DFT results

formula  space group  system  theory  result
TaMoS₂Te₂  -  Nb_{Ta} center in a sheet, site fraction 1/6  r2SCAN meta-GGA  a-axis lattice constant 3.466 angstrom; lattice parameter b 6.004 angstrom; separation of the outermost nuclei along the surface normal 3.344 angstrom; ⟨d_NN⟩ (dopant site, 3-fold coordination) 2.452 angstrom; relative change in area per atom 0.039 %
La₂CuSbS₅  Ima2  P_{Sb} center, site fraction 1/4  r2SCAN meta-GGA  a-axis lattice constant 13.26 angstrom; lattice parameter b 7.599 angstrom; length of lattice vector c 7.727 angstrom; ⟨d_NN⟩ (dopant site, 4-fold coordination) 2.411 angstrom; volume change per atom -0.158 %
Zr2NiSi2  C2/m  -  r2SCAN meta-GGA  a-axis lattice constant 9.822 angstrom; lattice parameter b 3.884 angstrom; length of lattice vector c 9.499 angstrom
cubic SrTiO₃  Pm3̄m  Ir_{Ti} center, site fraction 1/8  r2SCAN meta-GGA  a-axis lattice constant 3.911 angstrom; ⟨d_NN⟩ (dopant site, 6-fold coordination) 1.977 angstrom; volume change per atom 0.294 %
Sc₈As₄S₃  C2/m  Zr_{Sc} center (next to 2 As and 3 S), site fraction 1/16  r2SCAN meta-GGA  a-axis lattice constant 10.64 angstrom; lattice parameter b 10.65 angstrom; length of lattice vector c 7.507 angstrom; ⟨d_NN⟩ (dopant site, 5-fold coordination) 2.672 angstrom; volume change per atom -0.143 %
alpha′-CoFe  -  Re_{Co} center, site fraction 1/16  r2SCAN meta-GGA  a-axis lattice constant 2.849 angstrom; ⟨d_NN⟩ (dopant site, 8-fold coordination) 2.514 angstrom; volume change per atom 1.249 %
MgZnSiO₄  Cm  Ga_{Si} center (site 1 of 2), site fraction 1/4  r2SCAN meta-GGA  a-axis lattice constant 10.25 angstrom; lattice parameter b 6.001 angstrom; length of lattice vector c 7.066 angstrom; ⟨d_NN⟩ (dopant site, 4-fold coordination) 1.864 angstrom; volume change per atom 2.552 %
tetragonal LaNbO₄  -  Rh_{Nb} center, site fraction 1/8  r2SCAN meta-GGA  a-axis lattice constant 5.398 angstrom; length of lattice vector c 11.65 angstrom; ⟨d_NN⟩ (dopant site, 4-fold coordination) 1.843 angstrom; volume change per atom -0.067 %
yttrium zinc selenide Y₄ZnSe₃  Pm3̄m  Hg_{Zn} center, site fraction 1/4  r2SCAN meta-GGA  a-axis lattice constant 5.808 angstrom; ⟨d_NN⟩ (dopant site, 6-fold coordination) 2.992 angstrom; volume change per atom 0.830 %
hexagonal InGaO3  P63/mmc  Mo substituting for In, 1 in 6  r2SCAN meta-GGA  a-axis lattice constant 3.327 angstrom; length of lattice vector c 12.03 angstrom; ⟨d_NN⟩ (dopant site, 6-fold coordination) 2.134 angstrom; volume change per atom -0.491 %
cadmium zinc sulfide Cd₂ZnS₃  P6₃mc  Al_{Zn} center, site fraction 1/6  r2SCAN meta-GGA  a-axis lattice constant 4.043 angstrom; length of lattice vector c 20.09 angstrom; ⟨d_NN⟩ (dopant site, 4-fold coordination) 2.321 angstrom; volume change per atom 1.161 %
Cd₄ZnS₄Se  Cm  -  r2SCAN meta-GGA  a-axis lattice constant 7.140 angstrom; lattice parameter b 4.123 angstrom; length of lattice vector c 17.04 angstrom
intermetallic Sc₅Pb₃  P6₃/mcm  Sb_{Pb} center, site fraction 1/12  r2SCAN meta-GGA  a-axis lattice constant 8.514 angstrom; length of lattice vector c 6.172 angstrom; ⟨d_NN⟩ (dopant site, 11-fold coordination) 3.177 angstrom; volume change per atom -0.470 %
intermetallic Ru₂Co₂NiAl₅  R3̄m  -  DFT (PBEsol)  a-axis lattice constant 4.092 angstrom; length of lattice vector c 25.08 angstrom; density ρ 7.036 g cm⁻³; mean distance to the closest neighbouring atom 2.471 angstrom; shortest nearest-neighbor distance 2.428 angstrom
zinc-blende InSb  F-43m  Mo substituting for In, 1 in 16  r2SCAN meta-GGA  a-axis lattice constant 6.535 angstrom; ⟨d_NN⟩ (dopant site, 4-fold coordination) 2.657 angstrom; volume change per atom -0.971 %
Ta2Mo2SSe6I  Cm  middle pair  r²SCAN+D3(BJ)  a-axis lattice constant 11.73 angstrom; lattice parameter b 6.774 angstrom; length of lattice vector c 14.30 angstrom; minimum I–I separation 4.746 angstrom